r2SCAN+rVV10 predicts that Cd2ZnTe3 in Cmc21 has a net magnetic moment μ of 0.00 Bohr magnetons per atom.
HSE06 gives Mg3H4F2 in C2/m a net magnetic moment μ of 0.00 Bohr magnetons per atom.
r²SCAN predicts that Li3MgSn4 in Im-3m has a ρ_calc of 5.07 g/cc, an energy relative to the most stable decomposition products of 60 meV atom⁻¹, an energy of cohesion of 2.65 eV/atom and a density of states at the Fermi level of 0.30 per eV per atom.
r²SCAN predicts that Zr2Rh in P6_222 has a heat of formation of -0.58 eV/atom.
r²SCAN gives KAcSn2O6 in I-42m a net magnetic moment μ of 0.00 Bohr magnetons per atom.
r²SCAN gives NaCuH3 in Pm-3m a volumetric elastic modulus of 74 GPa, a shear modulus of elasticity of 50 GPa and an elastic modulus of 123 GPa.
r2SCAN+rVV10 gives KNaLi2(SO4)2 in P-3m1 a calculated direct band gap of 4.89 eV.
r2SCAN+rVV10 gives TiBr2 in P-3m1 a maximum local moment m_max of 1.50 μ_B and a magnetisation μ0M of 0.00 T.
r2SCAN with spin-orbit coupling gives Hf2PtSi in Amm2 an average band spin splitting at the Fermi energy calculated with r2SCAN of 130 meV.
r2SCAN+rVV10 predicts that CsHS in P4/nmm has a net magnetic moment μ of 0.00 Bohr magnetons per atom.
r²SCAN gives ThMn2Ga3 in P6/mmm a ρ_calc of 8.64 g/cc, an energy of cohesion of 3.90 eV/atom and a density of states at the Fermi level of 0.533 per eV per atom.
r2SCAN, for the best-conducting or the mean polarisation gives LiSn2 in P4/mmm an energy ħω_pl of the lowest plasma resonance (highest-conductivity or mean polarisation) of 4.28 eV.